Simulation summary

When SrMgAlSn2 [No. 119] is calculated with PBEsol, the electronic DOS in a window of about ±0.4 eV centered on the Fermi energy is 0.354 states/eV per atom. We ran PBEsol on a slab model of the (110) surface of V2Ga (about 11 Å thick, with Sn for the outermost Ga) and found that its electron work function is 4.6 eV. When the V_Cu⁰ defect (next to 6 Cu and 6 Pt) in Pt7Cu5 [No. 25] (36-atom cell) is calculated with r2SCAN, the average outward displacement of the defect's nearest neighbors is -0.019 angstrom and the largest displacement of a host atom is 0.029 angstrom. We ran LDA on TiMoSe4 [No. 8] (remark: without LO-TO splitting) and found that its maximum zone-center phonon frequency (no LO-TO splitting) is 322 cm⁻¹. When HfGa7 [No. 225] is calculated with HSE12s, the electronic DOS in a window of about ±0.4 eV centered on the Fermi energy is 0.398 states/eV per atom. We ran PBEsol on a slab model of the (010) surface of Co2Ni3As2 (about 11 Å thick (on the ordered crystal's own axes), with Ru for the outermost Co) and found that its electronic DOS in a window of about ±0.2 eV centered on the Fermi energy is 1.046 states/eV per atom. When the V_Rh⁰ defect in SrMg2Rh2 [No. 139] (25-atom cell, from the pure elements) is calculated with HSE06 (remark: doubtful: it includes the strain energy of another functional's geometry), the ΔE_f is 0.7 eV. When Cr6RuPd [Pm-3] is calculated with PBEsol, the mean atomic volume is 12 A^3/atom. When La3Y3P2S4 [Cm] is calculated with r2SCAN, the average distance d_avg from Y to the 6 nearest atoms is 2.837 angstrom and the average distance d_avg from La to the 6 nearest atoms is 2.935 angstrom. We ran LC-ωPBE on Y3AlN4 [No. 221] and found that its calculated VBM–CBM gap is 5.5 eV. We ran PBEsol+D3(BJ) on lanthanum sesquioxide [No. 167] and found that its calculated VBM–CBM gap is 3.7 eV. Experiment gives La2O3 (P-3m1) a band gap of 6.0 eV (indirect, approximate). We ran r2SCAN+rVV10 on a free-standing 2D crystal of plumbous oxide [No. 62] (4 layers) and found that its energy of cleavage is 0.4 J/m². We ran r2SCAN on the (001) facet of NaAg2Cl3 [No. 139] (16.4 Å film) and found that its ionization potential (IP) is 5.8 eV. We ran LDA on S substituting for O (6-fold site) in Ca6SnO8 [Fm-3m] (1 in 16) (remark: doubtful: it includes the strain energy of another functional's geometry) and found that its energy of substitution is 4.1 eV. When the (0001) facet of D019 TiCo3 [No. 194] (8.2 Å film) is calculated with PBEsol, the surface energy σ is 2.5 J/m². When the (100) facet of ordered Hg0.75Zn0.25Se [No. 121] (15.0 Å film) is calculated with N12-SX, the calculated minimum vertical band gap is 1.171 eV. We ran r2SCAN on the v_Al⁰ defect (site 2 of 2) in VCu5Al2 [No. 47] (32-atom cell, from the pure elements) and found that its ΔE_f is 2.5 eV. We ran MS2 on the (11-20) surface of BaTiSe3 [P3m1] (9.0 Å film) (remark: doubtful: it includes the strain energy of another functional's geometry) and found that its surface energy σ is 0.0 J/m². When the (110) facet of Mg4Pd5Au [No. 123] (9.1 Å film) is calculated with SG4, the electron work function is 4.2 eV. When ZrTaO4 [No. 14] is calculated with r2SCAN, the shortest interatomic contact is 2.005 angstrom. When the V_Ag⁰ defect (site 1 of 5) in Ag12GaSn3 [No. 123] (32-atom cell, from the pure elements) is calculated with PBEsol, the ΔE_f is 0.8 eV. When the (110) facet of NbMoN [No. 129] (8.7 Å film) is calculated with r2SCAN+SOC, the electron work function is 3.8 eV. We ran rev-vdW-DF2 on a free-standing 2D crystal of arsenic dioxide [No. 62] (1 layer) and found that its calculated VBM–CBM gap is 3.3 eV. When Sr substituting for Ba in Ba3Au4Al4 [I-42m] (1 in 9) is calculated with HSE06, the energy of substitution is -0.1 eV. We ran PET-OMat-S (machine-learned potential) on the (11-20) facet of Pb2SnSTe2 [No. 156] (4.4 Å film) and found that its surface energy σ is 0.1 J/m². When the (10-10) facet of Zr6RuIn [No. 148] (9.3 Å film) is calculated with PBEsol, the electronic DOS in a window of about ±0.2 eV centered on the Fermi energy is 1.248 states/eV per atom. We ran r2SCAN on the (100) facet of SrMg2PtIn [No. 107] (6.6 Å film) and found that its surface energy σ is 0.8 J/m². We ran HSE06 on the (010) facet of YCuSTe [No. 14] (11.0 Å film) and found that its calculated VBM–CBM gap is 1.1 eV. We ran vdW-DF on the (010) facet of Sc2Fe2CSn2 [No. 12] (5.1 Å film) and found that its electronic DOS in a window of about ±0.2 eV centered on the Fermi energy is 0.757 states/eV per atom, its spin polarisation of the electronic states near the Fermi level is -20.42 % and its largest local magnetic moment (spin contribution) is 1.830 μ_B. We ran PBEsol on the (10-11) surface of LaV6Sn6 [P6/mmm] (4.2 Å film) and found that its calculated VBM–CBM gap is 0.0 eV. We ran r2SCAN on the V_Cu⁰ defect in Tl2Cu2HfSe4 [No. 12] (27-atom cell) and found that its average outward displacement of the defect's nearest neighbors is -0.035 angstrom and its largest displacement of a host atom is 0.092 angstrom. When dichromium carbide [No. 70] is calculated with MVS, the electronic DOS in a window of about ±0.4 eV centered on the Fermi energy is 0.782 states/eV per atom.